Simulation summary

ligand detachment step Rh(CH$_{3}$C(O)CHC(CH$_{2}$)O)(CH3COCHCOCH3)* → Rh(CH3COCHCOCH3)* + CH$_{3}$C(O)CHC(CH$_{2}$)O* on Rh(100), acac: acetylacetonate
functional: optB88-vdW//rev-vdW-DF2
remark: this method puts whole depositions too far uphill
energy of reaction with all species adsorbed separately: -0.09 eV

amorphous In-Ga oxide (In:Ga = 2:1), O atom (bonded to 2 In and 1 Ga; 3.12 Å from the defect) at an O vacancy (charge 0; the missing O was bonded to 3 In and 1 Ga; nearest metals In at 2.0 Å, In at 2.1 Å, In at 2.1 Å, Ga at 2.3 Å and Ga at 4.0 Å)
functional: HSE06 on r2SCAN geometries
remark: such values missed their lab check; a learned potential made the glass; it may ionize in a larger cell
electric quadrupole coupling constant C_Q of the O-17 nucleus: 4.61 MHz

amorphous oxide with a metal composition of In:Ga:Zn = 1:3:6, O atom (bonded to 1 Ga and 2 Zn at 1.82 to 1.93 Å), undefected host, quenched structure no. 7
functional: LAK on r2SCAN geometries
remark: such values missed their lab check; a learned potential made the glass
electric quadrupole coupling constant C_Q of the O-17 nucleus: 4.68 MHz

monoclinic zirconia, (Y$_{Zr}$ + La$_{Zr}$) complex, charge -1, spin 1/2, about C1 symmetry, nucleus: Zr with 7 O at 2.04 to 2.34 Å, 4.02 Å from the atom with the most spin
functional: HSE06
remark: this charge is never the stable one
quadrupole interaction constant eQV_zz/h for zirconium-91: 30.1 MHz
quadrupolar asymmetry parameter η$_{Q}$: 0.52
spin-up minus spin-down electron count in the atom's Voronoi cell: 0.006 electrons
N$_{s}$↑ − N$_{s}$↓ in the atom's PAW sphere: 0.001 electrons
p-orbital spin population in the atom's PAW sphere: 0.002 electrons
integrated d spin density inside the atomic PAW sphere: 0.002 electrons

interstitial Li in amorphous W$_{50}$Si$_{20}$N$_{30}$, initially placed in the largest voids and relaxed, averaged over sites
functional: RPBE on r2SCAN geometries
remark: the same calculation in r2SCAN missed its lab check; a learned potential made the glass; single hops understate the barrier to diffusion
lowest single-hop migration barrier: 1.55 eV
solution energy at the easiest hop's saddle against bulk Li: 1.13 eV

clean (001)-oriented monoclinic HfO$_{2}$ surface, surface Hf atom (bonded to 5 O, and to As of the adsorbate; 0.9 Å below the adsorbate-free surface's top heavy atom) beside intact adsorbed AsH3, areal coverage of 0.95 per square nanometer
functional: PBEsol ΔSCF on r2SCAN+rVV10 geometries
remark: its lab check passed, but had no case like this; the surface is metastable, as it has a lower form; its calibration, in a metal, may not carry over; less sure for a transition metal in a compound
Hf 4f7/2 BE (vs. E$_{vac}$ of the adsorbate-free surface, one-point calibration to experiment): 21.73 eV

a-GaZnO (Ga:Zn = 1:1), O atom (bonded to 1 Ga and 2 Zn at 1.82 to 2.00 Å), undefected host, quenched structure no. 8
functional: LAK on r2SCAN geometries
remark: such values missed their lab check; a learned potential made the glass
electric quadrupole coupling constant C_Q of the O-17 nucleus: 5.20 MHz

short-circuited TiN(111)/Hf$_{0.5}$Zr$_{0.5}$O$_{2}$(001)/TiN(111) capacitor with a polar Pca2_1 film and Ti-terminated electrodes, 8 cation planes thick, ordered alloy, rock-salt TiN strained to fit the film, abrupt single-domain model, polarization counted from cubic fluorite, with Nb in place of the metal of the electrode's first plane at its top interface, polarized away from the top interface, at the interface that the polarization points toward
functional: r2SCAN+rVV10
remark: not checked against measurements; the film became distorted at an interface; the film reconstructed here
vertical distance between the outermost film cations and the electrode's surface plane: 2.63 Å
Δz$_{buckling}$ (first electrode layer): 0.24 Å
area-normalized Bader charge of the adjacent half-electrode: 5.51 e/nm²
mean Bader charge q$_{Bader}$ of the film's outermost O: -1.41 e
greatest out-of-plane protrusion of the film's O atoms past its interfacial cation layer: 1.56 Å